Computed values

According to HSE06-D3(BJ) on r²SCAN+rVV10 geometries, one F atom on free-standing monolayer 1H-MoS2 with O in place of one S of the upper face (remark: r2SCAN+rVV10 missed the one such barrier measured; partly strain, at r2SCAN+rVV10's lattice constant) has an energy of the penetration transition state with respect to the isolated atom of 2.15 eV and an energy relative to ½ F2 (at the transition state for passing through) of 2.91 eV.

At the transition-state theory on rev-vdW-DF2//r²SCAN+rVV10 level, the reaction O-[C3H9Si]* + Ir(acac)3 → O-Ir(acac)2* + [C3H9Si]acac (Ir(acac)3 = tris(acetylacetonato)iridium) at a full inhibitor layer of (dimethylamino)trimethylsilane (bound by SiMe3(NMe2) + H* → SiC3H9* + C2H7N; 2.8 per nm²) on OH-terminated amorphous SiO2 (4.1 OH nm⁻²) (in-plane cell area 1.45 nm², pressure of the gas 10 Pa) (remark: not checked against measurements; crowded by its periodic images; from a constrained structure, not a true saddle; one patch of a glass that a learned potential made; the final products' energy is unknown; the slab has a lower form; with estimated vibrations) shows a log10(r_net / s⁻¹) per site at 150 °C, competing reactions neglected of -58.6, a log10(r_net / s⁻¹) per site at 250 °C, competing reactions neglected of -48.3 and a log10(r_net / s⁻¹) per site at 350 °C, competing reactions neglected of -41.3.

According to CCSD(T)//ωB97X-D3(BJ), the gas-phase ion-pair formation e⁻ + SH(NMe2) → SH⁻ + NMe2⁺ + e⁻ (remark: not checked against measurements; a ground state's spin is unsure; the ion is taken intact, though it has a lower isomer) has a thermochemical threshold Eth(0 K) of 9.21 eV.

According to HSE06 on r²SCAN geometries, an O atom (bonded to 2 In and 1 Zn; 3.45 Å from the defect) at an O vacancy holding one H (charge -1; as H on metal; the missing O was bonded to 2 In and 2 Zn; nearest metals In at 1.3 Å, In at 1.7 Å, In at 2.8 Å, Zn at 3.8 Å and Ga at 3.8 Å) in amorphous In-Ga-Zn oxide (In:Ga:Zn = 3:1:2) (remark: such values missed their lab check; a learned potential made the glass; metals trap two of the electrons, and in HSE06 such forms are almost never as stable as charge +1) has a C_Q(¹⁷O) of 3.02 MHz.

According to transition-state theory on RPBE//r²SCAN+rVV10, the reaction H2O(g) → OH* + H* (dissociative adsorption) at the two atoms of the upper terrace's last dimer (bare Si and bare Si) on clean Si(001)-2×1 with rebonded SB steps (4.73 nm² cell) (remark: r2SCAN+rVV10 missed its lab check on barriers; the steps were kept buckled, though a level form with spins is lower in some methods) has a log rate (base 10, s⁻¹ per free site) with the gas at 1 Torr as the initial state, at 600 °C of 2.5, a log rate (base 10, s⁻¹ per free site) with the gas at 1 Torr as the initial state, at 800 °C of 2.5, a log rate (base 10, s⁻¹ per free site) with the gas at 1 Torr as the initial state, at 1000 °C of 2.6, a log10 k (s⁻¹) for barrier crossing from the adsorbed state, 400 °C of 10.2, a log10 k (s⁻¹) for barrier crossing from the adsorbed state, 600 °C of 10.8 and a log10 k (s⁻¹) for barrier crossing from the adsorbed state, 800 °C of 11.2.

At the DFT-r2SCAN level, an O atom (bonded to 4 In at 2.11 to 2.24 Å) in amorphous In-Ga-Zn oxide (In:Ga:Zn = 10:1:1) (defect-free, quenched sample 2) (remark: such values missed their lab check; a learned potential made the glass) shows a C_Q(¹⁷O) of 1.56 MHz and a quadrupolar asymmetry parameter ηQ of 0.50.

At the HSE06-D3(BJ)//r²SCAN+rVV10 level, the ligand transfer O* + SOCl2 → O-SOCl* + Cl*, which hands Cl to a top In atom (originally bonded to 5 O) on bare (111) facet of bixbyite-structured In2O3 (1.78 nm² slab cell) (remark: not checked against measurements; the ligand ends on another atom) shows a product energy with respect to the separated reactants of -2.71 eV and an energy of reaction at the most stable site found, referenced to the separated reactants of -3.00 eV.

According to DFT-PBEsol, wurtzite AlN with 33.3% In on the cation sublattice ((0001) film, +1% biaxial strain, Al32In16N48 SQS cell, homogeneous polarization switching via the h-BN-like structure) (remark: the same calculation in r2SCAN+rVV10 missed its lab check; real films switch at far lower fields) has an intrinsic coercive field for forward switching, from the steepest slope of the energy path of 34.3 MV/cm and an Ec,int from the path's maximum slope, backward direction of 34.7 MV/cm.